DFT results

crystal	system	theory	interatomic distance d_O–O from the defect O, averaged over 2 adjacent O atoms [angstrom]
C-type Y2O3	O_i, C1-symmetric defect with net charge +2	RPBE at r²SCAN's lattice	1.487